We ran harmonic transition-state theory on RPBE//rev-vdW-DF2 on N₂H₄* → NH₂NH* + H* on Ru(10-15) precovered with 5.9 C₂H₅/nm² (1.35 nm² of surface per periodic cell) (remark: the layer rearranges into a lower form than its reference; the layer rearranges into a higher form than its reference, and a lower one may exist; the layer has a lower arrangement that the search missed; the barrier may be too high, as the path starts above the reactants' lowest state; the search may have missed a lower arrangement of the layer) and found that its log10 of the reverse reaction rate per site in s⁻¹ at unit coverages and 300 °C is 1.9.